## amorphous SiO$_2$ with a surface OH density of 4.1 nm⁻², reaction O-H* + O-La(C5H5)2* → (O)2La(C5H5)* + CpH (later ligand exchange; following O-H* + LaCp3 → O-La(C5H5)2* + CpH; the grafted La is bonded to one O and two OH of the surface), periodic cell with a 1.45 nm² cross section
transition-state theory on r2SCAN+rVV10 results
remark: this method missed its lab check on barriers; a higher saddle may lie on the way; one patch of a glass that a learned potential made
log10 of the rate constant of crossing the barrier in s⁻¹ (100 °C): 4.1
log10 of the rate constant of crossing the barrier in s⁻¹ (200 °C): 6.0
log10 of the rate constant of crossing the barrier in s⁻¹ (300 °C): 7.2
log10 of the rate constant of crossing the barrier in s⁻¹ (400 °C): 8.0